Calculated properties

We ran SevenNet-0 (machine-learned potential) on a neutral La-on-Ca antisite defect (La$_\text{Ca}$) in As3 Ca2 La4 N2 [I4/mmm, no. 139] (33-atom simulation cell, with respect to the elemental phases) and found that its energy of formation is -0.5 eV.